Calculated properties

compound	system	theory	remark	adsorption energy relative to that on the clean surface (positive = destabilized) [eV]
additional H adatom on Mo(321) already carrying 7.8 H atoms/nm²	1.67 nm² cell	r2SCAN+rVV10//rev-vdW-DF2	the same calculation in rev-vdW-DF2 missed its lab check on clean surfaces; the clean surface's cell may differ in width	0.10